Simulation summary

| compound | symmetry | method | excess enthalpy over a mechanical mixture of R-3m LaCuO2 and R-3m LaCuS2 [meV atom⁻¹] |
|---|---|---|---|
| rhombohedral LaCuSO | #160 | MACE-MPA-0 (machine-learned potential) | 55.89 |